Calculated properties

Calculations on a (0001)-oriented surface of Li8HfO6 (space group R-3, No. 148) with the study of adsorption in HSE06 (starting from r²SCAN's structures) yield a carbon adsorption energy calculated with the HSE06 hybrid functional of 5.59 eV. Calculations on a (10-1)-oriented surface of ThRh2As (space group P2_1/c, No. 14) with the study of adsorption in HSE06 (starting from r²SCAN+rVV10's structures) yield a carbon adsorption energy calculated with the HSE06 hybrid functional of 2.38 eV. Calculations on the (110) surface of Pd16Se7 (space group I-43m) with the study of adsorption in HSE06 (starting from r²SCAN's structures) yield a carbon adsorption energy calculated with the HSE06 hybrid functional of 3.08 eV. Calculations on the (010) surface of K2Ir2Pt2GaAs3 (space group C2) with the study of adsorption in HSE06 (starting from r²SCAN's structures) yield a carbon adsorption energy calculated with the HSE06 hybrid functional of 4.41 eV, an energy of adsorption of CH3 from the Heyd–Scuseria–Ernzerhof (HSE06) functional of 0.67 eV and a HSE06 adsorption energy difference E_ads(C) − E_ads(CH3) of 3.74 eV. Calculations on the (100) surface of Ta2Ga5Al (space group P21) with the study of adsorption in HSE06 (starting from r²SCAN+rVV10's structures) yield a carbon adsorption energy calculated with the HSE06 hybrid functional of 2.88 eV. With the study of adsorption in HSE06 (starting from r²SCAN's structures), we obtain for the (110) surface of Zr3Ni3Sb4 (space group I-43d) a carbon adsorption energy calculated with the HSE06 hybrid functional of 2.32 eV. Calculations on the (01-111) surface of Co2Ni5Ga4Sb4 (space group R-3m) with the study of adsorption in HSE06 (starting from r²SCAN+rVV10's structures) yield a carbon adsorption energy calculated with the HSE06 hybrid functional of 2.74 eV.